Simulation summary

According to optB86b-vdW, 2L PtS<sub>2</sub> (antiparallel, AbC CbA) (sites lettered from the bottom, anions in capitals) (remark: not checked against measurements; sensitive to the choice of valence shells) has a relative energy ΔE (reference: AbC AcB stacking) of 107.31 meV per unit cell and an interlayer gap Δz between the interfacial atomic planes of 3.656 angstrom. At the CCSD(T)//ωB97X-D3(BJ) level, gas-phase negative ion formation via e⁻ + AsH<sub>2</sub>(OH) → AsH(OH)⁻ + H (remark: not checked against measurements) shows a reaction threshold energy from thermochemistry at 0 K of 1.97 eV. At the HSE06 level, Tc replacing Al in Al1 N1 (in its lowest form at each charge) (remark: not checked against measurements) shows an Ω<sub>rel</sub> for q = +2 with E<sub>F</sub> at the valence-band maximum of 4.5 Å3, a defect relaxation volume in charge state +2 at E<sub>F</sub> = E<sub>CBM</sub> of 18.4 Å3, a formation energy shift per percent of tensile biaxial (001) strain, q = +2, at E<sub>F</sub> = E<sub>V</sub> of 64 meV/% and a formation energy change per unit tensile strain under [100] uniaxial stress, q = +2, E<sub>F</sub> at the valence band maximum of 23 meV/%. At the a collision-limit estimate on PBE0-D3(BJ) with Lindemann falloff level, the gas-phase reaction Al(C2H5)2(acac) → Al(C2H5)2 + acac (acac: acetylacetonate) (remark: not checked against measurements) shows an upper bound on the rate constant as log10(k/s⁻¹), 300 °C, 100 Pa N<sub>2</sub> of -29.2.